r²SCAN run on CaYCu3 (Cmcm) finished: ε″ (interband, 0.5 eV) = 78, ε″ (interband, 0.75 eV) = 56, ε″ (interband, 1 eV) = 39, ε″ (interband, 1.25 eV) = 27, ε″ (interband, 1.5 eV) = 17, ε″ (interband, 2 eV) = 8.5
r²SCAN run on Hf6PdBi2 (P-62m) finished: Hf 5d electron count per atom (filled states) = 3.1, occupied Hf 5d band centre relative to EF = -1.95 eV, Pd 4d electron count per atom (filled states) = 9.0, occupied Pd 4d band centre relative to EF = -4.54 eV, Bi 6s electron count per atom (filled states) = 1.5, occupied Bi 6s band centre relative to EF = -12.14 eV
r²SCAN run on Y6MgCo2 (Immm) finished: Fermi-level density of states = 1.04 per eV per atom
r²SCAN run on BaIn2Sn9 (R-3m) finished: density of states at the Fermi energy including spin-orbit interaction = 0.52 per eV per atom
r²SCAN run on TiCuIn (P6_3/mmc) finished: mean local plus induced spin moment per Ti atom = 0.88 μ_B
r²SCAN+U run on Sr2Ca6Mn8O23 (Pmm2) finished: Mn 3d electron count per atom (filled states) = 4.8, occupied Mn 3d band centre relative to EF = -4.74 eV, O 2p electron count per atom (filled states) = 5.1, occupied O 2p band centre relative to EF = -3.42 eV
r²SCAN run on Y8P3NTe4 (R-3m) finished: Drude plasma frequency = 2.94 eV, root-mean-square Fermi velocity = 4.96 ×10⁵ m/s, electrical resistivity times electron MFP = 29.8 ×10⁻¹⁶ Ω m², lowest plasma frequency ωp = 1.77 eV, ωp,max = 3.38 eV, ρλ along the most favorable axis = 22.9 ×10⁻¹⁶ Ω m²
r²SCAN run on InZrS2 (P-3m1) finished: width of the energy range where the principal components of Re ε differ in sign = 0.00 eV, average interband ε₂ between 800 and 2500 nm = 12
r²SCAN run on HfIrPt (Cmcm) finished: ⟨V_Bader⟩(Hf) = 11.7 Å3, ⟨V_Bader⟩(Ir) = 19.7 Å3, ⟨V_Bader⟩(Pt) = 17.7 Å3
r²SCAN run on Ba2Pt6BP (R-3m) finished: resistivity × MFP, worst axis = 78.3 ×10⁻¹⁶ Ω m²
r²SCAN run on EuGa2 (Imma) finished: ⟨V_Bader⟩(Eu) = 20.8 Å3, ⟨V_Bader⟩(Ga) = 22.4 Å3
r²SCAN run on Hf3Zr3IrSb2 (P-62m) finished: Drude plasma frequency = 3.40 eV, root-mean-square Fermi velocity = 4.01 ×10⁵ m/s, electrical resistivity times electron MFP = 17.8 ×10⁻¹⁶ Ω m², lowest plasma frequency ωp = 1.83 eV, ωp,max = 5.28 eV, ρλ along the most favorable axis = 7.67 ×10⁻¹⁶ Ω m²
r²SCAN shifted to the HSE06 gap run on Rb2TlNpF8 (I-4m2) finished: refractive index at 589 nm (E ⊥ c) = 1.70, refractive index along the c axis at 589 nm = 1.75
r²SCAN run on Ni6GaAl (P4/mmm) finished: nearest-neighbour bond length d(Ni–Al) = 2.49 angstrom, Ni–Ni nearest-neighbor distance = 2.49 angstrom, nearest-neighbour bond length d(Ni–Ga) = 2.50 angstrom
r²SCAN run on CoNi9Ge2 (P4/mmm) finished: reflectivity at 450 nm = 62 %, reflectivity at 550 nm = 67 %, reflectivity at 633 nm = 69 %, reflectivity at 650 nm = 70 %
r²SCAN+U run on CsKNpF6 (P-31c) finished: depth of the opposite-spin VBM below the overall VBM = 2.74 eV, spin splitting between the conduction band edges = 0.24 eV
r²SCAN run on Ca2GaIrO6 (P2_1/c) finished: elastic constant C11 = 265 GPa, elastic constant C12 = 139 GPa, elastic constant C13 = 125 GPa, elastic constant C22 = 278 GPa, elastic constant C23 = 131 GPa, elastic constant C33 = 298 GPa
r²SCAN+rVV10 run on C2H12F5N6Sb (C2/m), Sb-121 Mossbauer data finished: antimony isomer shift referenced to InSb = -4.78 mm/s, e²qQ for Sb = 15.58 mm/s, electric field gradient (EFG) Vzz at antimony nuclei = -35.5 ×10²¹ V/m², asymmetry parameter of the electric field gradient at Sb = 0.04
r²SCAN run on Rb5ScO4 (Pmmn) finished: electron DOS effective mass = 0.52 m_0, effective density of states at the conduction band edge at room temperature = 9.5e+18 cm⁻³, E_CB2 − E_CB1 = 1.25 eV, effective hole mass = 4.8 m_0, hole DOS mass mdh = 5.2 m_0, Nv at room temperature = 3e+20 cm⁻³
r²SCAN run on Hf2TiN3 (Immm) finished: Drude plasma frequency = 5.02 eV, root-mean-square Fermi velocity = 6.16 ×10⁵ m/s, electrical resistivity times electron MFP = 13.5 ×10⁻¹⁶ Ω m², lowest plasma frequency ωp = 4.20 eV, ωp,max = 5.40 eV, ρλ along the most favorable axis = 11.2 ×10⁻¹⁶ Ω m²
HSE06 run on Sr2La2CoW2O12 (R-3m) finished: largest unsigned sphere-projected magnetic moment among cobalt sites = 2.60 μ_B
r²SCAN run on Sr2Au3Zn5 (P-4m2) finished: Zn–Zn nearest-neighbor distance = 2.57 angstrom, nearest-neighbour bond length d(Au–Zn) = 2.58 angstrom, Au–Au nearest-neighbor distance = 2.77 angstrom, nearest-neighbour bond length d(Sr–Au) = 3.22 angstrom
HSE06 run on Mg7SBr12 (R-3) finished: computed minimum direct band gap = 5.14 eV, bandgap calculated with spin–orbit coupling (SOC) = 4.97 eV, computed lowest direct energy gap with spin–orbit effects = 4.97 eV
r²SCAN run on LiCmCl4 (I4_1/a) finished: energy above the convex hull = 5 meV atom⁻¹, cohesive energy of the solid = 4.15 eV per atom, density = 4.65 g/cc, total magnetic moment = 7 μB per formula unit, formation energy with SOC = -2.371 eV per atom